With r2SCAN meta-GGA, we obtain for Al$_{2}$Mo$_{3}$O$_{12}$ (Pbcn, #60) an average Al vibrational frequency ω$_{av}$ of 396 cm-1, an average Mo vibrational frequency ω$_{av}$ of 313 cm-1 and an average O vibrational frequency ω$_{av}$ of 464 cm-1.
Calculations on perovskite YGaO3 (Pnma) with r2SCAN meta-GGA yield an average Y vibrational frequency ω$_{av}$ of 187 cm-1, an average Ga vibrational frequency ω$_{av}$ of 239 cm-1 and an average O vibrational frequency ω$_{av}$ of 434 cm-1.
With r2SCAN meta-GGA, we obtain for Zn$_{2}$GeSe$_{4}$ (I-42m, #121) an average Zn vibrational frequency ω$_{av}$ of 144 cm-1, an average Ge vibrational frequency ω$_{av}$ of 203 cm-1 and an average Se vibrational frequency ω$_{av}$ of 152 cm-1.
With r2SCAN+U, we obtain for Mn$_{3}$SiO$_{4}$F$_{2}$ (Pnma, #62) an average Mn vibrational frequency ω$_{av}$ of 193 cm-1, an average Si vibrational frequency ω$_{av}$ of 580 cm-1, an average O vibrational frequency ω$_{av}$ of 470 cm-1 and an average F vibrational frequency ω$_{av}$ of 256 cm-1.
Calculations on tetragonal YOCl with r2SCAN meta-GGA yield an average Y vibrational frequency ω$_{av}$ of 177 cm-1, an average O vibrational frequency ω$_{av}$ of 442 cm-1 and an average Cl vibrational frequency ω$_{av}$ of 164 cm-1.
Calculations on ZnAl$_{2}$Te$_{2}$Se$_{2}$ (P1, #1) with r2SCAN+rVV10 yield an average Zn vibrational frequency ω$_{av}$ of 139 cm-1, an average Al vibrational frequency ω$_{av}$ of 297 cm-1, an average Te vibrational frequency ω$_{av}$ of 110 cm-1 and an average Se vibrational frequency ω$_{av}$ of 146 cm-1.
With r2SCAN+rVV10, we obtain for ZnCl$_{2}$ (Pna2$_{1}$, #33) an average Zn vibrational frequency ω$_{av}$ of 150 cm-1 and an average Cl vibrational frequency ω$_{av}$ of 183 cm-1.
With r2SCAN meta-GGA, we obtain for K2Ca(CO3)2 (R-3m) an average K vibrational frequency ω$_{av}$ of 132 cm-1, an average Ca vibrational frequency ω$_{av}$ of 236 cm-1, an average C vibrational frequency ω$_{av}$ of 1001 cm-1 and an average O vibrational frequency ω$_{av}$ of 478 cm-1.
With r2SCAN meta-GGA, we obtain for KVO$_{3}$ (Pbcm, #57) an average K vibrational frequency ω$_{av}$ of 116 cm-1, an average V vibrational frequency ω$_{av}$ of 404 cm-1 and an average O vibrational frequency ω$_{av}$ of 416 cm-1.
With r2SCAN meta-GGA, we obtain for MgAgAs-type ErNiSb an average Er vibrational frequency ω$_{av}$ of 118 cm-1, an average Ni vibrational frequency ω$_{av}$ of 165 cm-1 and an average Sb vibrational frequency ω$_{av}$ of 141 cm-1.
Calculations on Sr$_{3}$AlP$_{3}$ (Cmce, #64) with r2SCAN+rVV10 yield an average Sr vibrational frequency ω$_{av}$ of 110 cm-1, an average Al vibrational frequency ω$_{av}$ of 308 cm-1 and an average P vibrational frequency ω$_{av}$ of 226 cm-1.
With r2SCAN+rVV10, we obtain for Ba2AsP (Cm) an average Ba vibrational frequency ω$_{av}$ of 85 cm-1, an average As vibrational frequency ω$_{av}$ of 129 cm-1 and an average P vibrational frequency ω$_{av}$ of 199 cm-1.
With r2SCAN meta-GGA, we obtain for LiF an average Li vibrational frequency ω$_{av}$ of 391 cm-1 and an average F vibrational frequency ω$_{av}$ of 281 cm-1.
Calculations on AgAuTeS$_{3}$ (P2$_{1}$/m, #11) with r2SCAN meta-GGA yield a first moment of the normalized phonon density of states of 174 cm-1, a Debye temperature θ$_{D}$ from the average phonon frequency of 334 K, a largest gap in the phonon spectrum of 22 cm-1, a zero-point vibrational energy of 32.4 meV atom⁻¹ and a gravimetric heat capacity at constant volume (298 K) of 0.262 J/(g K).
With r2SCAN meta-GGA, we obtain for Pt$_{2}$Te (P6$_{3}$/mmc, #194) an average Pt vibrational frequency ω$_{av}$ of 108 cm-1 and an average Te vibrational frequency ω$_{av}$ of 128 cm-1.
With r2SCAN meta-GGA, we obtain for Na$_{3}$Ga(HPO$_{4}$)(PO$_{4}$)(OH) (C2/m, #12) an average Na vibrational frequency ω$_{av}$ of 188 cm-1, an average Ga vibrational frequency ω$_{av}$ of 233 cm-1, an average H vibrational frequency ω$_{av}$ of 1641 cm-1, an average P vibrational frequency ω$_{av}$ of 643 cm-1 and an average O vibrational frequency ω$_{av}$ of 500 cm-1.
With r2SCAN meta-GGA, we obtain for TiSe (Pnma, #62) a first moment of the normalized phonon density of states of 193 cm-1, a Debye temperature θ$_{D}$ from the average phonon frequency of 371 K, a largest gap in the phonon spectrum of 0 cm-1, a zero-point vibrational energy of 36.0 meV atom⁻¹ and a gravimetric heat capacity at constant volume (298 K) of 0.364 J/(g K).
Calculations on Ni$_{2}$O(SO$_{4}$) (C2/m, #12) with r2SCAN+U yield an average Ni vibrational frequency ω$_{av}$ of 213 cm-1, an average S vibrational frequency ω$_{av}$ of 684 cm-1 and an average O vibrational frequency ω$_{av}$ of 508 cm-1.
With r2SCAN meta-GGA, we obtain for orthorhombic Pb$_{2}$MgWO$_{6}$ an average Pb vibrational frequency ω$_{av}$ of 73 cm-1, an average Mg vibrational frequency ω$_{av}$ of 305 cm-1, an average W vibrational frequency ω$_{av}$ of 185 cm-1 and an average O vibrational frequency ω$_{av}$ of 402 cm-1.
With r2SCAN meta-GGA, we obtain for RbYbO$_{2}$ (R-3m, #166) an average Rb vibrational frequency ω$_{av}$ of 102 cm-1, an average Yb vibrational frequency ω$_{av}$ of 134 cm-1 and an average O vibrational frequency ω$_{av}$ of 359 cm-1.
Calculations on BaBi$_{2}$O$_{6}$ (P-31m, #162) with r2SCAN meta-GGA yield an average Ba vibrational frequency ω$_{av}$ of 87 cm-1, an average Bi vibrational frequency ω$_{av}$ of 151 cm-1 and an average O vibrational frequency ω$_{av}$ of 392 cm-1.
With r2SCAN meta-GGA, we obtain for orthorhombic Mn$_{2}$B an average Mn vibrational frequency ω$_{av}$ of 265 cm-1 and an average B vibrational frequency ω$_{av}$ of 514 cm-1.
Calculations on C$_{6}$H$_{3}$Li$_{2}$N$_{3}$O$_{7}$ (P2$_{1}$, #4) with r2SCAN+rVV10 yield an average Li vibrational frequency ω$_{av}$ of 387 cm-1, an average C vibrational frequency ω$_{av}$ of 910 cm-1, an average O vibrational frequency ω$_{av}$ of 500 cm-1, an average N vibrational frequency ω$_{av}$ of 799 cm-1 and an average H vibrational frequency ω$_{av}$ of 1555 cm-1.
With r2SCAN meta-GGA, we obtain for AgMg2InS4 (I-42m) an average Ag vibrational frequency ω$_{av}$ of 68 cm-1, an average Mg vibrational frequency ω$_{av}$ of 255 cm-1, an average In vibrational frequency ω$_{av}$ of 126 cm-1 and an average S vibrational frequency ω$_{av}$ of 245 cm-1.